Ge, interstitial Li, at the measured lattice, charge +1, Td symmetry, local vibrational mode: the only one, 3-fold degenerate; r²SCAN; share of the mode's kinetic energy (on the defect's Li) 0.80; share of the mode's kinetic energy (on a Ge 2.53 Å from the defect's Li, the highest in share of 3 such) 0.04; share of the mode's kinetic energy (on a Ge 2.53 Å from the defect's Li, the 2nd highest in share of 3 such) 0.04; share of the mode's kinetic energy (on a Ge 2.53 Å from the defect's Li, the 3rd highest in share of 3 such) 0.04; share of the mode's kinetic energy (on a Ge 2.54 Å from the defect's Li) 0.04
pair of carbon atoms replacing neighboring sulfur atoms on opposite faces of a free-standing 2H-phase MoS$_2$ monolayer; HSE (remark: a charge is only barely stable; such values missed their lab check); transition level above valence band (-1/-2) 2.14 eV; transition level below conduction band (-1/-2) 0.09 eV; transition level relative to the vacuum level (-1/-2) -4.24 eV
GaP, As atom occupying a Ga lattice site, total magnetic moment 0 μB for q = +2 and 1 μB for q = +1; HISS + one-dimensional multiphonon theory with HSE06 coupling (remark: the same atoms are lower as another defect; other routes probably dominate; depends on where the coupling is taken; such values missed their lab check badly, and real capture can be far faster); direct multiphonon capture cross-section at 300 K (hole capture at charge +1) 1.3e-24 cm²
NZr in Fm$\bar{3}$m, No. 225, Ar at a vacancy trap on the N sublattice, 6 Zr and 12 N around Ar, counting the energy to form the vacancy, Ar dissolved from its own gas, removed N placed in a pure N reservoir; r²SCAN (remark: not checked against measurements); solution energy (without zero-point energy) 11.68 eV; solution energy (with zero-point energy) 11.73 eV
amorphous In-Zn oxide (In:Zn = 1:1), In atom (bonded to 4 O; to 5 O without the defect; 2.44 Å from the defect) at an O vacancy holding one H (charge +1; as H on metal; the missing O was bonded to 1 In and 2 Zn; nearest metals Zn at 1.8 Å, Zn at 1.9 Å, In at 2.4 Å, In at 3.4 Å and Zn at 3.5 Å); HSE06 on r2SCAN geometries (remark: such values missed their lab check, which had only other elements; a learned potential made the glass); quadrupole coupling C_Q of ¹¹⁵In 301 MHz
amorphous Ga-Zn oxide (Ga:Zn = 1:1), O atom (neighbours Ga at 1.88 Å (which has 4 O), Ga at 1.92 Å (3 O), Ga at 2.04 Å (5 O); 3.17 Å from the defect) at an O vacancy holding one H (charge 0; as H on metal; the missing O was bonded to 1 Ga and 2 Zn; nearest metals Zn at 1.6 Å, Ga at 1.9 Å, Zn at 1.9 Å, Ga at 3.3 Å and Ga at 3.4 Å); HSE06 on r2SCAN geometries (remark: a learned potential made the glass; this form is never the stable one in HSE06); net s spin on the atom (in its PAW sphere) 0.005 electrons; net p spin on the atom (in its PAW sphere) 0.050 electrons
AlN, complex of a Mg atom occupying an Al lattice site and a Ca atom occupying an Al lattice site, charge -1, spin 1/2, about Cs symmetry, nucleus: Al with 4 N at 1.89 Å, 4.15 Å from the atom with the most spin, mean of 2 alike; HSE (remark: the isotropic part lacks core polarization); isotropic ²⁷Al hyperfine coupling a 0.51 MHz; axial ²⁷Al hyperfine coupling b (A∥ = a + 2b) 0.25 MHz
an extra Ga atom in amorphous WO3, charge +3, mean over cells; HSE06 on r2SCAN geometries (remark: not checked against measurements; a learned potential made the glass; a saddle is unconfirmed; a lower path may be missing); barrier to migrate 10 Å from its lowest site 2.46 eV
the gas-phase dissociative ionization e⁻ + Zr(NMe2) → Zr + NMe2⁺ (rearranged) + 2 e⁻; ωB97M-V//ωB97X-D3(BJ) (remark: not checked against measurements; a ground state's spin is unsure; an atom's spin-orbit lowering may be too small); thermochemical threshold energy at 0 K 9.18 eV
Pca21-phase HfO$_2$ doped with 12.5% Al and 6.25% Si (cation-site basis) and containing 3.12% compensating O vacancies (O-site basis), 0 GPa, one Hf$_{26}$Al$_4$Si$_2$O$_{62}$ quasirandom supercell, lowest of the unconstrained ferroelectric switching paths found, 32 formula units; HSE06 on r2SCAN+rVV10 geometries (remark: the saddle is unconfirmed); calculated band gap (at the transition state) 5.22 eV
the reaction Al(acac)(CH3)2* → Al(acac)(CH3)* + CH3* on Cu(111), acac: acetylacetonate; rev-vdW-DF2 (remark: this method missed its lab check); activation barrier from the adsorbed reactant 0.65 eV; energy of the transition state relative to the gas-phase reactant -0.07 eV
the aqueous reaction SiF3(CH2SiH3) + H2O2 → SiF3(OCH2SiH3) + H2O, undissociated molecules at 1 mol/L in pure water, no explicit solvent; ωB97M-V/SMD//B3LYP-D4 (remark: checked against only a few measurements); Gibbs energy of reaction at 25 °C -290.3 kJ/mol; electronic energy of reaction -305.4 kJ/mol
diamond cubic Si in Fd-3m, In on Si's site next to Se on Si's site, charge 0, spin 1/2, about C3v symmetry, nucleus: Si with 4 Si at 2.36 Å, 3.71 Å from the atom with the most spin, mean of 6 alike; PBEsol on HSE06 geometries (remark: probably depends on the cell's size; the isotropic part lacks core polarization); isotropic ²⁹Si hyperfine coupling a -14.2 MHz; axial ²⁹Si hyperfine coupling b (A∥ = a + 2b) -0.69 MHz
clean Ir(111), band of the antisymmetric C-H stretch of CH2 bonded to C and Ir (one mode per cell) at the reacting site after the step Ru(EtCp)2 → C14H17Ru* + H* (Ru(EtCp)2 dissociates at a C-H bond of an ethyl's CH3), cell area 1.0 nm²; rev-vdW-DF2 (remark: the product may have lower forms); mean length of the stretching bonds 1.105 Å
ordered GeSe$_{0.75}$S$_{0.25}$ in P$\bar{1}$, No. 2, vanadium atom occupying a Ge lattice site, ordered alloy, Wyckoff 2i, site coordination 1 S + 2 Se, d$_{avg}$ = 2.53 Å; HSE; distance from the V atom to its nearest neighbour, S (charge 0) 2.48 Å; displacement of the V atom from the lattice site (charge 0) 0.71 Å
W(110)-(2×1)-O (θ = 1/2, 3-fold hollow sites), C atom (in CH2O; bonded to H and O, and to W of the surface) of reacted HCOOH (split into CH2O (on W) and O (on W)), at a coverage of 0.88/nm²; r2SCAN+rVV10 (remark: other products may be lower); bond length C-H 1.09 Å; bond length C-O 1.32 Å; bond length C-W (to the surface) 2.10 Å; height above the adsorbate-free surface's top heavy atom 0.9 Å
a-In$_2$O$_3$, In atom (neighbours O at 1.99, 2.08, 2.11, 2.23 and 2.36 Å; nearest metal In at 3.24 Å; 2.27 Å from the defect) at an O vacancy (charge +2; the missing O was bonded to 3 In; nearest metals In at 2.3 Å, In at 2.3 Å, In at 2.6 Å, In at 3.0 Å and In at 3.5 Å); r2SCAN ΔSCF (remark: not checked against measurements; a learned potential made the glass; includes a lasting rearrangement of the glass; without the cell's charged background, about 0.2 eV higher per unit of positive charge); core-level In 3d binding-energy shift (relative to its element's mean in the defect-free film) 0.16 eV
zircon (O$_4$SiZr), interstitial Ru; DD-RSH-CAM (remark: a lower state may be missing; less sure for a partly filled d or f shell; this method missed its lab check); transition level above valence band (+4/+3) 1.41 eV; transition level below conduction band (+4/+3) 6.59 eV; transition level above valence band (+3/+2) 2.78 eV; transition level below conduction band (+3/+2) 5.22 eV; transition level above valence band (+2/+1) 5.11 eV; transition level below conduction band (+2/+1) 2.89 eV
4H-SiC in P63mc, Sc on Si's site next to interstitial O, in its lowest form at each charge; HSE (remark: not checked against measurements); relaxation volume (charge 0) 18.6 Å³; slope of the formation energy with tensile biaxial strain in the (001) plane (charge 0) -684 meV/%; slope of the formation energy with tensile strain under uniaxial stress along [100] (charge 0, minimum over orientations) -325 meV/%; slope of the formation energy with tensile strain under uniaxial stress along [100] (charge 0, maximum over orientations) -163 meV/%
a single Fe adatom at an A step (with a square microfacet) of Ag(111); transition-state theory on PBEsol with r2SCAN+rVV10's prefactor (remark: the same calculation in r2SCAN+rVV10 missed its lab check on barriers; only a scale, as the barrier is under 3 kT); rate per path of hopping on the terrace (100 °C) 1.5e+11 s⁻¹; rate per path of hopping on the terrace (250 °C) 3.2e+11 s⁻¹; rate per path of hopping on the terrace (400 °C) 4.9e+11 s⁻¹
amorphous In-Ga-Zn-O (In:Ga:Zn = 3:2:1), O atom (neighbours In at 2.13 Å (which has 5 O), In at 2.16 Å (6 O), In at 2.21 Å (6 O), In at 2.35 Å (5 O)), no defects, quench #4; HSE06 ΔSCF on r2SCAN geometries (remark: not checked against measurements; a learned potential made the glass); core-level O 1s binding-energy shift (relative to its element's mean in the defect-free film) -0.29 eV
gas-phase oxygen transfer NbHCp2 + N2O → NbH(O)Cp2 + N2; ωB97X-D3(BJ); Hirshfeld charge on the Nb in the first reactant 0.39 e; N-O distance (reacting bond in the second reactant) 1.18 Å; N-O Mayer bond order (reacting bond in the second reactant) 1.74; Hirshfeld charge on the N at the reaction site in the second reactant 0.22 e
NH$_2$_ad → NH_ad + H_ad on the (010) facet of ScSi terminated by both Sc and Si (axis lengths c < a < b); optB88-vdW//rev-vdW-DF2 (remark: not checked against measurements); reaction energy (each species adsorbed separately) 0.53 eV
non-crystalline In-Ga oxide of metal composition In:Ga = 1:2, O atom (bonded to 1 In and 2 Ga; 2.53 Å from the defect) at an O vacancy holding one H (charge +1; as H on metal; the missing O was bonded to 3 Ga; nearest metals Ga at 1.6 Å, Ga at 2.8 Å, Ga at 2.9 Å, In at 3.1 Å and Ga at 3.5 Å); LAK on r2SCAN geometries (remark: such values missed their lab check; a learned potential made the glass); quadrupole coupling C_Q of ¹⁷O 4.44 MHz